First-principles data

tetragonal Ti9ZnIn2 (P4/mmm, tetragonal), neutral V(Ti) center (site 2 of 4), 24-atom supercell, elemental reference states
functional: DFT-PBEsol
defect formation energy: 1.9 eV

trigonal SbS (P-3m1, trigonal), neutral Sb(S) center (site 3 of 3), 36-atom simulation cell, Sb-rich chemical potentials
functional: rev-vdW-DF2
defect formation energy: 1.0 eV

RhCu2Zn5 (C2/m), neutral Zn vacancy (next to 4 Cu, 2 Rh and 6 Zn), 32-atom cell, from the pure elements
functional: DFT-PBEsol
defect formation energy: 1.2 eV

monoclinic PbSn2S2Se (P2_1, monoclinic), neutral Se(S) center, 24-atom supercell, elemental reference states
functional: DFT-PBEsol
defect formation energy: 0.0 eV

Mo2Ir5Pt (Amm2), neutral Pt-on-Ir antisite (site 3 of 3), 32-atom cell, from the pure elements
functional: optB88-vdW
remark: doubtful: it includes the strain energy of another functional's geometry
defect formation energy: 0.3 eV

monoclinic CdHgTe2 (P2_1/c, monoclinic), neutral V(Te) center (site 2 of 2), 32-atom supercell, elemental reference states
functional: MACE-MPA-0 (machine-learned potential)
remark: doubtful: it includes the strain energy of another functional's geometry
defect formation energy: 1.2 eV

monoclinic CdGa5Al5O16 (Cm, monoclinic), neutral V(O) center (site 12 of 12), 27-atom supercell, elemental reference states
functional: DFT-PBEsol
defect formation energy: 4.7 eV

orthorhombic In3AlP2Sb2 (Fmm2, orthorhombic), neutral Sb(i) center, 32-atom supercell, elemental reference states
functional: r2SCAN+SOC
remark: doubtful: it includes the strain energy of another functional's geometry
defect formation energy: 3.1 eV

monoclinic NbPtS3Se (Pm, monoclinic), neutral V(S) center (site 1 of 3), 24-atom supercell, elemental reference states
functional: SCAN+rVV10
remark: doubtful: it includes the strain energy of another functional's geometry
defect formation energy: 1.2 eV

trigonal Pt5S5Se3Te2 (P3m1, trigonal), neutral Se(Te) center (site 2 of 2), 45-atom supercell, elemental reference states
functional: rVV10
defect formation energy: -0.2 eV

tetragonal SrAg2S2 (I4_1/amd, tetragonal), neutral V(Sr) center, 30-atom supercell, elemental reference states
functional: PET-OMat-S (machine-learned potential)
defect formation energy: 6.0 eV

YAu2Al2 (I4/mmm), neutral O interstitial, 25-atom cell, from the pure elements
functional: DFT-PBEsol
defect formation energy: -2.5 eV

rhombohedral Ca2RhAl3 (R-3m, rhombohedral), neutral V(Rh) center, 24-atom supercell, elemental reference states
functional: hybrid DFT (HSE06)
remark: doubtful: it includes the strain energy of another functional's geometry
defect formation energy: 2.7 eV

WMo3Cu2Al10 (Cmmm), neutral Mo-on-Al antisite (next to 6 Al, 2 Cu, 2 Mo and 2 W), 32-atom cell, from the pure elements
functional: MACE-MPA-0 (machine-learned potential)
defect formation energy: 0.9 eV

InGa3Al4As8 (C2), neutral Al vacancy (site 1 of 3), 32-atom cell, from the pure elements
functional: DFT (LDA)
remark: doubtful: it includes the strain energy of another functional's geometry
defect formation energy: 3.8 eV

GeAl2O4 (Ama2), neutral Ge vacancy, 42-atom cell, from the pure elements
functional: DFT (LDA)
remark: doubtful: it includes the strain energy of another functional's geometry
defect formation energy: 5.1 eV

UO2 (Fm-3m), neutral O vacancy, 24-atom cell, O-rich
functional: SevenNet-0 (machine-learned potential)
defect formation energy: 5.6 eV

Cs4Rb2SbBi (P-6m2), neutral Rb vacancy (9-fold site), 32-atom cell, from the pure elements
functional: r2SCAN+SOC
remark: doubtful: it includes the strain energy of another functional's geometry
defect formation energy: 1.2 eV

trigonal La3CrAl3Ge2 (P31m, trigonal), neutral V(Ge) center, 27-atom supercell, elemental reference states
functional: AM05
remark: doubtful: it includes the strain energy of another functional's geometry
defect formation energy: 2.4 eV

rhombohedral Co2GeSi (R3, rhombohedral), neutral V(Ge) center (site 2 of 2), 32-atom supercell, elemental reference states
functional: DFT (LDA)
remark: doubtful: it includes the strain energy of another functional's geometry
defect formation energy: 2.0 eV

monoclinic SrMg7Al5 (Cm, monoclinic), neutral V(Mg) center (next to 5 Al, 5 Mg and 2 Sr), 26-atom supercell, elemental reference states
functional: optPBE-vdW
remark: doubtful: it includes the strain energy of another functional's geometry
defect formation energy: 0.7 eV

tetragonal Cr8Ru (I4/mmm, tetragonal), neutral V(Cr) center (14-fold site), 27-atom simulation cell, Ru-rich chemical potentials
functional: hybrid DFT (HSE06)
remark: doubtful: it includes the strain energy of another functional's geometry
defect formation energy: 2.7 eV

monoclinic Zr3NbCo8 (Cm, monoclinic), neutral V(Zr) center (next to 12 Co and 4 Zr), 36-atom supercell, elemental reference states
functional: PET-OMat-S (machine-learned potential)
defect formation energy: 1.4 eV

trigonal Y3AsTe2 (P-3m1, trigonal), neutral V(Te) center, 54-atom supercell, elemental reference states
functional: vdW-DF3-opt1
remark: doubtful: it includes the strain energy of another functional's geometry
defect formation energy: 3.8 eV

monoclinic Nb6Mo5Co (C2/m, monoclinic), neutral Co(Nb) center (next to 1 Co and 7 Mo), 24-atom supercell, elemental reference states
functional: DFT-PBEsol
defect formation energy: 1.5 eV

hexagonal URuAl (P-62m, hexagonal), neutral Al(Ru) center (next to 6 Al and 3 U), 27-atom supercell, elemental reference states
functional: SevenNet-0 (machine-learned potential)
defect formation energy: 1.1 eV

In3Al4AsSb6 (R3m), neutral In vacancy (next to 1 As and 3 Sb), 42-atom cell, from the pure elements
functional: SevenNet-l3i5+D3(BJ) (machine-learned potential)
defect formation energy: 0.7 eV

Fe4CoNi7 (P-1), neutral Ni vacancy (site 3 of 4), 24-atom cell, from the pure elements
functional: PET-OMat-S (machine-learned potential)
defect formation energy: 1.8 eV

tetragonal TaV2Mn3 (P4/mmm, tetragonal), neutral v(V) center, 24-atom supercell, elemental reference states
functional: MACE-MPA-0 (machine-learned potential)
defect formation energy: 3.4 eV

monoclinic LiAuP2 (Cc, monoclinic), neutral V(P) center (4-fold site), 32-atom supercell, elemental reference states
functional: DFT (r2SCAN)
remark: doubtful: it includes the strain energy of another functional's geometry
defect formation energy: 2.2 eV

Pt3Cu2 (P4/m), neutral Pt vacancy (next to 6 Cu and 6 Pt), 30-atom cell, Pt-rich
functional: AM05
remark: doubtful: it includes the strain energy of another functional's geometry
defect formation energy: 1.7 eV

monoclinic TaMo4S10 (Cm, monoclinic), neutral V(S) center (site 6 of 10), 30-atom supercell, elemental reference states
functional: rVV10
defect formation energy: 3.0 eV